- Cr7Ge (P4/mmm, no. 123), middle impurity pair: DFT-PBEsol (remark: doubtful) minimum Ge–Ge separation 4.006 Å
- In2Ga5GeP2As6 (P1, no. 1), pair in the close arrangement: DFT-r2SCAN minimum Ge–Ge separation 4.053 Å